First-principles data

Calculations on CH₃C(ads) on Mo(111) (cell cross-section 1.2 nm^2) with r²SCAN+rVV10//rev-vdW-DF2 yield an adlayer formation energy per adsorbate at 8.3/nm², with gaseous CH₄ and H₂ as reference states of 1.53 eV.
With r²SCAN+rVV10//rev-vdW-DF2, we obtain for Al adlayer on the Ru(101̄5) surface (cell cross-section 1.35 nm^2) (remark: not checked against measurements; lies above a mixture of thinner and denser layers in rev-vdW-DF2) an E_form per adsorbate (mean, 8.9 nm⁻², μ_Al = bulk Al) of -1.72 eV.
With RPBE//rev-vdW-DF2, we obtain for a layer of adsorbed NH₂ on Si-terminated C49 TiSi₂(021) (lattice parameters a < c < b) (cell cross-section 1.36 nm^2) (remark: not checked against measurements; the surface itself rearranges; lies above a mixture of thinner and denser layers in rev-vdW-DF2) an adlayer formation energy per adsorbate at 8.8/nm², with gaseous NH₃ and H₂ as reference states of -0.19 eV.
With RPBE//rev-vdW-DF2, we obtain for an adlayer of atomic O on Mo/Si-terminated tetragonal MoSi2(110) (1.25 nm² cell) (remark: not checked against measurements) an integral formation energy per adsorbate at 0.8 nm⁻², referred to gaseous O₂ of -2.96 eV, an integral formation energy per adsorbate at 2.4 nm⁻², referred to gaseous O₂ of -2.87 eV, an integral formation energy per adsorbate at 5.6 nm⁻², referred to gaseous O₂ of -2.79 eV, an integral formation energy per adsorbate at 11.2 nm⁻², referred to gaseous O₂ of -2.65 eV, an integral formation energy per adsorbate at 13.6 nm⁻², referred to gaseous O₂ of -2.61 eV and an integral formation energy per adsorbate at 16.8 nm⁻², referred to gaseous O₂ of -2.54 eV.